Computed values

PBEsol run on MgZr2O5 [Cmcm] (remark: without LO-TO splitting) finished: ω_max(Γ) = 719 1/cm
PET-OMat-S+D3(BJ) (machine-learned potential) run on BiSb3Se2Te4 [No. 6] (remark: without LO-TO splitting) finished: ω_max(Γ) = 167 1/cm